Calculated properties

Q: What does r2SCAN+rVV10 give for one Ag atom on free-standing monolayer h-BN with a single B vacancy (where it lands)?
A: The Bader charge of Ag is 0.79 e, the Hirshfeld moment of Ag is 0.47 μB, the net spin moment is 2 μB and the shortest Ag-N distance is 2.08 Å.